r2SCAN meta-GGA gives the (112) facet of Ca-La-Cu-Al compound CaLaCuAl7 (space group P4mm, #99) (outermost layer a half-occupied layer of Al, subsurface CuAl) an E_vac − E_F of 4.04 eV. HSE06 hybrid DFT predicts that Ti interstitial migration in cuprite copper(I) oxide (space group Pn-3m, #224) (2+ charge state) (remark: At the lowest form or the saddle a carrier is only weakly bound, and spreads over much of the supercell; The lowest form's or the saddle's largest moves, in the smaller cell and then in HSE06, add up to over 0.8 Å, so HSE06's value is less sure; At the highest saddle the closed shell isn't the lowest electronic state) has an E_m (3D) of 1.13 eV. r2SCAN meta-GGA predicts that Sr2CuZnO2Se2 (10-11) (space group P3m1, #156) (outermost layer O, subsurface Sr and, on the other side, outermost layer Zn, subsurface Se) has an average surface formation energy of 0.67 J m-2 and an average isotropic surface stress (positive = tensile) of -0.4 N/m. r2SCAN meta-GGA gives the (11-21) facet of U-Rh-Sn compound URhSn (space group P-62m, #189) (outermost layer RhSn, subsurface U and, on the other side, outermost layer 2 Rh, subsurface 2 U) an average surface formation energy of 1.15 J m-2 and an average isotropic surface stress (positive = tensile) of 1.3 N/m.